| Crystal | Space group | Case | Method | Remark | Result |
|---|---|---|---|---|---|
| (001) orthorhombic Br₃FeTl surface | Pnma, orthorhombic | film thickness 15.1 Å | optPBE-vdW | - | largest atomic spin magnetic moment 3.448 μB |
| (100) tetragonal C₂CaRu₂ surface | I4/mmm, tetragonal | film thickness 5.7 Å | TM | doubtful: it includes the strain energy of another functional's geometry | surface energy per unit area 1.80 J/m² |